Calculated properties

Compound, Space group, Case, Method, Remark, Result
NaLiCr2F8, Immm, -, PBE+U, doubtful: it includes the strain energy of another functional's geometry, energy of mixing from LiCrF4 and NaCrF4 in the P2/m structure 8.023 meV/atom
Al2La2I, P6_3/mmc, "S_I, doped with 25% sulfur", DFT (PBEsol), -, density of states within about 0.4 eV of the Fermi level 0.500 states/eV per atom